Calculated properties

- AgInS$_{2}$ (R-3m, rhombohedral), H interstitial (H$_{i}$): DD-RSH-CAM (+/0) defect level above the top of the valence band 1.15 eV, donor ionization energy (+/0) 0.01 eV